Calculated properties

crystal	symmetry	method	gap slope with pressure [meV/GPa]	theoretical gap slope with log volume [eV]	theoretical least direct gap slope with log volume [eV]	hydrostatic bulk modulus [GPa]
C18H30O2	P-1	r2SCAN+rVV10	-71.6	0.83	0.88	11.6